1. polar o-phase (Pca21) HfO2 (100) film with 6 layers of metal ions and vacuum on both sides, polar axis ∥ c, double-sided HF adsorption at 2 per 25 Å² per face: one-shot HSE06 on r2SCAN+rVV10 orbitals and geometries (remark: not checked against measurements; sensitive to the arrangement of H; the k-mesh can miss a band edge) Eea relative to the bulk conduction-band edge (mean of both sides) 2.10 eV
2. polar o-phase (Pca21) Hf0.5Zr0.5O2 (001) film with 6 layers of metal ions and vacuum on both sides, polar axis: c, ordering: alternate Hf/Zr planes, positive-face adsorbate: F⁻, negative-face adsorbate: H⁺, coverage: 1 of each per 26 Å² cell: r2SCAN+rVV10 (remark: not checked against measurements; sensitive to the arrangement of H; the k-mesh can miss a band edge) electron affinity from the bulk CBM at the positive polar surface 2.16 eV, EA (bulk band edge, negative polar face) 2.17 eV